First-principles data

crystal, symmetry, case, theory, remark, result
zincblende Zn0.67Mg0.33O with 2.08% of the anion sites occupied by S, -, "stress-free, one quasi-random Zn32Mg16O47S cell", HSE06 on r²SCAN+rVV10 geometries, not checked against measurements, "VBM position with the wurtzite VBM as zero, anion-aligned 0.08 eV; CBM offset from the wurtzite phase with alignment at the anions -0.12 eV"
Nb(N(CH3)2)5 + CH3 → Nb(CH3NCH2)(N(CH3)2)4 + CH4 in the gas phase, -, -, PW6B95-D3(BJ)//ωB97X-D3(BJ), the same calculation in ωB97M-V missed its lab check on activation energies, enthalpy barrier at 298 K with respect to the free reactants on the doublet potential energy surface 17.3 kJ mol⁻¹
α-cristobalite SiO2(101) slab bearing 4.9 single silanols (≡Si-OH) per square nanometer of surface, -, "band of the Si-O stretch of OH bonded to Si (the lower in wavenumber of 2 such; one mode per cell) at the reacting site after the step O-H* + Hf(MeCp)2Me(OMe) → O-Hf(MeCp)2(OMe)* + CH4, 1.6 nm² cell", DFT-PBEsol, not checked against measurements; another conformer than in r2SCAN+rVV10; the product may have lower forms, surface-normal component of the infrared intensity per cell 71 km/mol
Ti (titanium), P63/mmc, La in solid solution, optB86b-vdW on r²SCAN geometries, the same calculation in r2SCAN missed its lab check on differences between solutes, "Q_vac (equilibrium, from the most stable site) 2.26 eV"
amorphous indium gallium oxide with an atomic In:Ga ratio of 1:2, -, "Ga atom (bonded to 6 O; 2.57 Å from the defect) at interstitial H (charge -1; as a hydroxyl; nearest metals Ga at 2.5 Å, Ga at 2.6 Å, In at 2.9 Å, In at 3.1 Å and Ga at 3.3 Å)", DFT (r2SCAN), "such values missed their lab check; a learned potential made the glass; it may ionize in a larger cell; metals trap two of the electrons, and in HSE06 such forms are almost never as stable as charge +1", C_Q(⁷¹Ga) -11.7 MHz; asymmetry parameter η of the electric field gradient tensor 0.76
near-interface oxygen vacancy in a-HfO2/a-SiO2, -, "0.6 Å into the amorphous HfO2 from interface 2, total charge +2, reaction: H in the O vacancy + H on a nearby anion → the vacancy + H2", r²SCAN + transition-state theory with a kT/h prefactor, one path at one site in one model; may include a change elsewhere in the stack; an end point may not be fully relaxed; the reactants have a lower arrangement; not checked against measurements, "order of magnitude, log10(k/s⁻¹), of the forward rate with zero-point vibrational energy correction at 125 °C -0.5; order of magnitude, log10(k/s⁻¹), of the forward rate with zero-point vibrational energy correction at 400 °C 5.2"
lone H ad-atom on W(211), -, -, transition-state theory on RPBE with PBEsol's prefactor, the same calculation in r2SCAN+rVV10 missed its lab check on barriers, hopping rate per path in the easiest direction at 25 °C 260 s⁻¹; hopping rate per path in the easiest direction at 100 °C 38000 s⁻¹; hopping rate per path in the easiest direction at 250 °C 1.1e+07 s⁻¹; hopping rate per path in the easiest direction at 400 °C 2.8e+08 s⁻¹
c-boron nitride, -, "hydrogen at an interstitial site next to a carbon substitutional on boron (H(i)–C(B)), charge -1, spin 1/2, about Cs symmetry, nucleus: B with 4 N at 1.54 to 1.57 Å, 2.43 Å from the atom with the most spin, mean of 2 alike", hybrid DFT (HSE06), this charge is never the stable one; in a test radical the isotropic part was over 25% off the all-electron value, principal ¹¹B hyperfine coupling constant of smallest magnitude 14.6 MHz; middle ¹¹B hyperfine tensor eigenvalue (ordered by magnitude) 15.7 MHz; principal ¹¹B hyperfine coupling constant with the largest absolute value 21.0 MHz; part of the ¹¹B hyperfine constant a_iso due to core-electron spin polarization -1.59 MHz
protolysis MoO2Br2 + CH3C(O)OH → MoO2(CH3C(O)O)Br + HBr (gas phase), -, -, PBE0-D3(BJ)//ωB97X-D3(BJ), the same calculation in ωB97M-V missed its lab check on activation energies, activation enthalpy at 298 K relative to the separated reactants on the singlet surface 28.6 kJ mol⁻¹
amorphous InGaZnO4 slab bearing 6.9 OH per square nanometer of surface, -, "band of the Ga-O stretch of OH bonded to Ga (one mode per cell) at the reacting site after the step O-H* + SiMe3(NMe2) → O-SiMe3* + HNMe2, 1.2 nm² cell", r²SCAN+rVV10, "such values missed their lab check in r2SCAN+rVV10; one small patch, and a learned potential made the glass; the product may have lower forms", harmonic vibrational frequency 623 cm-1
"RhAl (CsCl prototype), Σ3 (112)[1-10] symmetric tilt grain boundary, Zn on Rh site", -, "substituting on the most open Rh site, one solute atom per 0.87 nm²", DFT (r2SCAN), not checked against measurements, E_seg vs. substitutional solute in bulk RhAl (E_seg < 0: segregation favored) -0.41 eV
interstitial O in amorphous In-Ga-Zn oxide (In:Ga:Zn = 1:2:1), -, "at a site where it rests at charge 0 as a peroxide ion, with O bonded to Ga at 1.87 Å, Zn at 2.22 Å, and O bonded to Zn at 1.96 Å, In at 2.15 Å, Fermi level at the conduction band minimum, against ½O2", DD-PBE0, "a learned potential made the glass; not checked against measurements, and a related check on crystals missed; one site in one model; includes a lasting rearrangement of the glass", E^f (q = -2) -2.07 eV
ferroelectric orthorhombic hafnium dioxide, -, "oxygen self-interstitial next to a titanium substitutional on hafnium (O(i)–Ti(Hf)), charge +1, spin 1/2, about C1 symmetry, nucleus: Hf with 7 O at 2.03 to 2.25 Å, 4.61 Å from the atom with the most spin", hybrid DFT (HSE06), this charge is never the stable one; the electron may be partly the host's own, Voronoi spin population of the atom 0.001 electrons; atomic d spin population ρ_d (PAW sphere) 0.001 electrons
"hydroxylated m-ZrO2(-111) surface with 2.3 nm⁻² terminal OH, 2.3 nm⁻² bridging OH and 2.3 nm⁻² H2O", -, "reaction O-H* + Si2Cl6 → O-Si(SiCl3)Cl2* + HCl (first ligand exchange; SiCl3 = trichlorosilyl), 1.33 nm² cell", RPBE//r²SCAN+rVV10, not checked against measurements; other bonds change too, E(separated products) − E(separated reactants) 0.20 eV; ΔE_rxn from separated reactants to products still adsorbed on the surface 0.25 eV; desorption energy E_des of the gaseous product -0.06 eV
Ru2Al3, I4/mmm, "manganese diffusing by the vacancy mechanism, on Al's site, paired with a vacancy of Al", DFT (r2SCAN), not checked against measurements; an upper bound; activation energies built on it missed their lab check, "in-plane migration barrier, (001) plane 0.89 eV; upper bound on the barrier to 3D long-range migration, E_m 3.54 eV; energy of the highest solute–vacancy exchange transition state above the lowest-energy solute–vacancy pair 0.52 eV"
Si3N4/GaN (polar faces), -, N atom (bonded to 3 Si at 1.72 to 1.73 Å; 2.8 Å from the defect's centre; 3.5 Å into the amorphous Si3N4 from the interface at the Ga face (0001) of GaN) at an N vacancy (charge +3; 5.1 Å into the amorphous Si3N4 from the interface at the Ga face (0001) of GaN) in a stack, HSE06 ΔSCF, atoms' shifts narrowly missed their lab check; one small model of the interface; includes a wider rearrangement of the stack; a lower structure may be missing, defect-induced shift in the N 1s binding energy of the same atom 1.14 eV